Calculated properties

When LiSr2ReN4(001) surface (P21/m, no. 11) (terminated by Sr over N, from the bulk band edges) is calculated with HSE06 hybrid DFT, the conduction band minimum below the vacuum level is 0.73 eV. We ran HSE06 hybrid DFT on the (001) surface of tetrarooseveltite (bismuth orthoarsenate) (terminated by 2 O over BiAs, from the bulk band edges) and found that its conduction band minimum below the vacuum level is 3.98 eV. We ran HSE06 hybrid DFT on KBi2CuS4(130) surface (Cmc21, no. 36) (terminated by Cu over K, from the bulk band edges) and found that its conduction band minimum below the vacuum level is 3.35 eV. When Zn2Sn2Sb3As(001) surface (C2, no. 5) (terminated by a half layer of Sb over Zn, from the bulk band edges) is calculated with r2SCAN+rVV10, the conduction band minimum below the vacuum level is 4.38 eV.